| Crystal | Space group | System | Theory | Remark | Result |
|---|---|---|---|---|---|
| the first intermediate in the aqueous cleavage of the Si-Si bond of Si(OH)3-SiH2PH2 (a cluster model of phosphorus-doped silicon) by OH⁻ | - | 3 further explicit waters, etchant at 1 mol/L, associative path; at this point: adduct | ωB97M-V/SMD//B3LYP-D4 | - | WBI(Si–Si_leaving) 0.82; central Si atomic charge (IAO) 1.56 e; IAO charge on the leaving Si 0.22 e |
| Nb4N3 | I4/mmm | Zr on Nb's site, the lowest of the inequivalent sites, rich limits set by the pure elements or spontaneous vacancies, ignoring other compounds | DFT-r2SCAN | not checked against measurements | Zr impurity formation energy in the Nb-rich limit, referenced to bulk Zr -1.24 eV; Zr impurity formation energy in the N-rich limit, referenced to bulk Zr -2.87 eV |
| Zr on Ta's site in amorphous Cu50Ta50 | - | mean over sites | DFT-r2SCAN | not checked against measurements; a learned potential made the glass; only 1 site gave a value; sites were chosen for an easy hop of the host's atom | solute–vacancy binding energy for an adjacent Ta vacancy (positive = attraction) 0.85 eV |
| gas-phase formation of Zr(NH₂)₄ and HCl from Zr(NH₂)₃Cl and NH₃ by protonolysis | - | - | PW6B95-D3(BJ)//ωB97X-D3(BJ) | the same calculation in ωB97M-V missed its lab check on transition metals' reaction enthalpies | enthalpy of reaction at 298 K 116.2 kJ/mol |
| gas-phase dissociative electron attachment e⁻ + Ta(NtBu)Cl → Ta(NtBu)⁻ + Cl | - | - | CCSD(T)//ωB97X-D3(BJ) | not checked against measurements; spin-contaminated | Eth (thermochemical, 0 K) 3.93 eV |
| C₂H₅ on Ru(0001) in the presence of preadsorbed acac (2.5 ligands/nm²) | - | 1.59 nm² cell, acac: acetylacetonate | rev-vdW-DF2 | - | net QTAIM charge on the adsorbate -0.29 e; Δφ on adsorption -0.04 eV; harmonic ν_max of the adsorbate 3065 cm^-1 |
| gas-phase abstraction Ir(cod)Cp + H → Ir(cyclo[CH2CH2CHCHCH2CHCHCH])Cp + H2 | - | cod: 1,5-cyclooctadiene | PW6B95-D3(BJ)//ωB97X-D3(BJ) | the same calculation in ωB97M-V missed its lab check on transition metals' reaction enthalpies | enthalpy of reaction at 298 K -55.8 kJ/mol |
| amorphous In-Ga-Zn oxide (In:Ga:Zn = 1:3:2) | - | O atom (neighbours Ga at 1.89 Å (which has 5 O), Ga at 1.90 Å (4 O), Zn at 1.95 Å (4 O), Zn at 2.32 Å (5 O)), defect-free, quenched sample 6, 1 eV broadening, energy scale calibrated to ZnO's measured peak | r²SCAN with a full core hole | such values missed their lab check; a learned potential made the glass | oxygen K-edge photoabsorption onset (defined by σ reaching 0.25 Mb) 532.91 eV; O K-edge absorption centroid position in the 528–548 eV window 538.61 eV; O K-edge NEXAFS peak energy (sole peak) 535.5 eV |
| reaction MoH2Cp2* → MoHCp2* + H* on Si-terminated tetragonal MoSi2(112) precovered with 6.1 Cl per nm² | - | lateral cell area: 1.65 nm² | rev-vdW-DF2 | this method missed its lab check on clean surfaces' barriers; the surface itself rearranges; the layer rearranges into a higher form than its reference, and a lower one may exist; the search may have missed a lower arrangement of the layer; may include a further rebuilding of the surface; getting through the layer probably has a higher barrier | apparent activation energy relative to the gas-phase reactant -0.46 eV |
| low-density amorphous form of SiO₂ | - | reaction Si-O + NH3 → Si-NH2 + H-O of one molecule with one Si-O bond, one representative site, d(Si–O) = 1.63 Å, ∠Si–O–Si = 127°, attacked Si bound to 4 O, leaving O to 2 Si | r²SCAN+rVV10 | the glass is a bond-switching model | ΔZPE‡ relative to the separated gas molecule and glass host 0.02 eV; ΔZPE of reaction (vs. free molecule + bare glass) 0.08 eV |
| gaseous AsO2F | - | name: fluorodioxoarsenic | binary-encounter-Bethe (BEB) theory on G0W0 levels//ωB97X-D3(BJ) | not checked against measurements | electron energy at the peak of the ionisation cross section 98 eV |
| reaction AlH3(N(CH3)3)* → AlH2(N(CH3)3)* + H* on Al-terminated Al3Ta(110) precovered with 5.7 I per nm² | - | lateral cell area: 1.4 nm² | rev-vdW-DF2 | this method missed its lab check on clean surfaces' barriers; the layer rearranges into a higher form than its reference, and a lower one may exist; it binds differently on the clean surface; the clean surface's value is doubtful | transition-state energy relative to that on the clean surface, both referenced to the gas phase 0.18 eV |
| reaction Ir(Cp)* + O* → Ir* + cyclo[CH(O)CHCHCHCH]* on Ir(100) | - | - | r²SCAN+rVV10//rev-vdW-DF2 | the same calculation in rev-vdW-DF2 missed its lab check; the saddle is only one stage's, and another may be higher; DFT didn't follow the whole path; the saddle is mainly another motion than the bond's breaking | activation barrier from reactants adsorbed at infinite separation 1.98 eV |
| cubic BN | F-43m | substitutional C on the N site neighboring substitutional C on the N site, charge -1, spin 1/2, about C2v symmetry, nucleus: N with 4 B at 1.55 to 1.58 Å, 2.56 Å from the atom with the most spin, mean of 4 alike | r²SCAN on HSE06 geometries | in a test radical the isotropic part was over 25% off the all-electron value | a_iso(¹⁴N) 2.00 MHz; ¹⁴N dipolar HFCC A_dip (A∥ = A_iso + 2A_dip) 0.84 MHz |
| V2N | P-31m | dissolved Mg, rich limits set by the pure elements or spontaneous vacancies, ignoring other compounds | PBEsol on r²SCAN geometries | the same calculation in r2SCAN missed its lab check | equilibrium activation energy Q for diffusion via V vacancies in the V-rich limit, measured from its lowest-energy site 5.58 eV; equilibrium activation energy for diffusion by the V vacancy mechanism, relative to its most stable site (N-rich limit) 3.89 eV |
| zinc-blende SiGe | F-43m | Ta on Si's site, an ordered alloy, charge -1, spin 1, about Td symmetry, nucleus: Ge with 3 Si at 2.39 Å and 1 Ta at 2.52 Å, 2.52 Å from the atom with the most spin, mean of 4 alike | DD-PBE0 on HSE06 geometries | the isotropic part lacks core polarization | isotropic hyperfine coupling A_iso of the ⁷³Ge nucleus 12.1 MHz; b(⁷³Ge) (hyperfine tensor with A∥ = a + 2b) 0.32 MHz |
| chlorine substituting for oxygen in amorphous indium gallium zinc oxide (In:Ga:Zn = 2:1:1) | - | at the oxygen site bound to gallium at 1.83 and 1.84 Å and to zinc at 2.03 Å before defect formation | DFT-r2SCAN | a learned potential made the glass; not checked against measurements; one site in one model | ΔE for filling V_O with ½Cl₂ (q = +2 → +1, EF = E_CBM, negative if favorable) -0.83 eV |
| amorphous ternary oxide containing indium and gallium in a mole ratio of 1 to 5 | - | O atom (neighbours Ga at 1.83 Å (which has 4 O), Ga at 1.86 Å (4 O), In at 2.27 Å (5 O); 3.31 Å from the defect) at an O vacancy (charge 0; the missing O was bonded to 3 Ga; nearest metals Ga at 1.7 Å, Ga at 2.2 Å, Ga at 2.2 Å, Ga at 3.4 Å and Ga at 3.5 Å) | LAK ΔSCF on r²SCAN geometries | not checked against measurements; a learned potential made the glass; includes a lasting rearrangement of the glass | core-electron binding energy shift ΔCEBE of O 1s from the O mean in the defect-free film 0.27 eV |
| Sc(C₂O₄)₂(H₂O)₃⁻ (aq) | - | pentagonal bipyramidal, singlet, ligand bound by 4 carboxyl O; ligand, in any protonation state: oxalate | B3LYP-D4/C-PCM with 12 explicit outer waters | - | mean length of the Sc–O bonds to the ligand's carboxyl donors 2.171 Å; mean Sc–O(water) bond distance 2.202 Å; number of solute–H···OH₂ hydrogen bonds to the outer waters 6; number of H-bonds accepted by the solute from the outer waters 8 |
| amorphous La₂Hf₂O₇ with one added Al atom | - | EF = E_CBM − Eg/2 | DFT-r2SCAN | not checked against measurements; a learned potential made the glass | lowest-energy charge state 3 e |
| amorphous InGaZnO4 of low density (5.53 g/cm³) | - | O atom (neighbours In at 2.15 Å (which has 5 O), In at 2.21 Å (5 O), In at 2.28 Å (5 O), In at 2.28 Å (5 O)), defect-free, quenched sample 8, 1 eV broadening, energy scale calibrated to ZnO's measured peak | r²SCAN with half a core hole | such values missed their lab check; a learned potential made the glass | oxygen K-edge photoabsorption onset (defined by σ reaching 0.25 Mb) 531.08 eV; O K-edge absorption centroid position in the 528–548 eV window 538.42 eV; energy position of peak 1 of 4 in the O K-edge X-ray absorption near-edge structure 533.0 eV; O K-edge photoabsorption peak location (no. 2 of 4) 536.6 eV; hν at O K-edge XAS peak 3 of 4 538.0 eV; O K-edge XAS peak position (4th of 4 peaks) 542.6 eV |
| reaction Al(N(CH3)2)3* → Al(N(CH3)2)2* + N(CH3)2* on Al-terminated θ-CuAl2(001) precovered with 2.2 acac per nm² | - | 1.83 nm² cell, acac: acetylacetonate | harmonic transition-state theory on RPBE//rev-vdW-DF2 | the layer has a lower arrangement that the search missed; the surface itself rearranges; the layer rearranges into a higher form than its reference, and a lower one may exist; may be too fast, as any rise to the separated fragments isn't counted | log10 of the reactive sticking coefficient at 300 °C, neglecting site blocking by the layer -33.9 |
| hexagonal HfB₂ | P6/mmm | substitutional Ta on the Hf site, chemical-potential range limited by precipitation of the pure elements or by vacancies forming spontaneously, without other compounds as competing phases | optB86b-vdW on r²SCAN geometries | not checked against measurements; may not be converged with the cell's size | Ta impurity formation energy in the Hf-rich limit, referenced to bulk Ta 0.97 eV; Ta impurity formation energy in the B-rich limit, referenced to bulk Ta -2.15 eV |
| CaF2 | Fm-3m | Ga migration by the vacancy mechanism, path: the lowest for long-range travel, on Ca's site, paired with a vacancy of Ca, charge -1 | DFT-PBEsol | a rival form or path lies close; not checked against measurements | minimum eigenvalue of ΔPij = Pij(saddle) − ⟨Pij(ground state)⟩, averaged over orientations, P being the elastic dipole tensor (positive for expansion) -4.7 eV; intermediate principal component of the activation elastic dipole, saddle point minus orientation-averaged ground state (positive if it expands the crystal) 4.9 eV; max. principal value of the migration dipole tensor, transition state minus orientational average of the ground state (> 0 for expansion) 14.1 eV |